| Formula | Space group | Case | Functional | Remark | Result |
|---|---|---|---|---|---|
| B1 zinc oxide(110) surface | - | film 13.8 angstroms in thickness | BLYP | doubtful: it includes the strain energy of another functional's geometry | surface energy 1.11 J/m² |
| tetragonal CIn2N3Zr2 | P4/mmm | - | DFT-LDA | - | density of states within about 0.4 eV of the Fermi level 0.177 states/eV per atom |
| monoclinic S2Se2SnZr | Pm | - | MACE-MPA-0+D3(BJ) (machine-learned potential) | without LO-TO splitting | highest zone-center phonon frequency 305 cm⁻¹ |
| cubic CuRu3 | Pm-3m | - | DFT (PBEsol) | - | density of states within about 0.2 eV of the Fermi level 1.467 states/eV per atom; mean Fermi velocity 3.174 10⁵ m/s; spin polarisation near the Fermi level 10.93 %; largest spin moment on one atom 0.418 μB |